{"compound": "amorphous InGaZnO4 (cooled at 3 K/ps)", "system": "O atom (bonded to 1 In, 1 Ga and 1 Zn at 1.83 to 2.07 Å), defect-free, quenched sample 8", "method": "LAK on r²SCAN geometries", "remark": "such values missed their lab check; a learned potential made the glass; the sign means little, as η is near 1", "electric quadrupole coupling constant C_Q of the O-17 nucleus [MHz]": 2.81}